Q: What does HSE06 hybrid DFT give for double perovskite LiLa2SbO6?
A: The calculated band gap is 6.00 eV.

Task: estimate the GW (G₀W₀@HSE06) result for Cd5OS4 in I-4m2.
Answer: calculated band gap 2.30 eV

Q: What does evGW0 give for Ba2SeO5 in #107?
A: The calculated band gap is 5.02 eV.

Task: estimate the HSE06 hybrid DFT result for InSiAs in Imm2.
Answer: calculated band gap 1.17 eV

Q: What does r2SCAN meta-GGA give for Ag2ZnGeTe4 in #82?
A: The calculated band gap is 0.41 eV.

Task: estimate the HSE06 hybrid DFT result for magnesium metastannate in #161.
Answer: calculated band gap 4.14 eV
Experiment gives MgSnO3 (phase not stated) an optical gap of 3.38 eV (film, direct allowed, spray-deposited from 1:1 Mg:Sn solution, annealed at 500 C, Tauc plot).

Task: estimate the HSE06 hybrid DFT result for LiCaP in #187.
Answer: calculated band gap 1.03 eV

Task: estimate the r2SCAN meta-GGA result for Ca6Mg7H26 in #12.
Answer: calculated band gap 3.24 eV

Q: What does DD-r2SCANH with spin-orbit coupling give for yttrium orthoborate in #62?
A: The calculated band gap is 8.05 eV.

Task: estimate the r2SCAN meta-GGA result for ordered CdGe0.5Si0.5As2 in #82.
Answer: calculated band gap 0.59 eV

Task: estimate the HSE06 hybrid DFT result for RbSrI3 in #63.
Answer: calculated band gap 4.79 eV

Task: estimate the HSE06 hybrid DFT result for scheelite-type potassium tetraoxoruthenate(VII).
Answer: calculated band gap 1.62 eV

Q: What does GW (G₀W₀@HSE06) give for Cs2Th2Se5 in Cmce?
A: The calculated band gap is 2.00 eV.

Q: What does r2SCAN meta-GGA give for Tb4Mg3Co2 in #10 (remark: 4f levels left out)?
A: The calculated band gap is 0.00 eV.

Q: What does HSE06 hybrid DFT give for In2BiP in #122 (remark: without spin-orbit coupling)?
A: The calculated band gap is 0.00 eV.

Task: estimate the r2SCAN meta-GGA result for Sb3O4F in #14.
Answer: calculated band gap 3.33 eV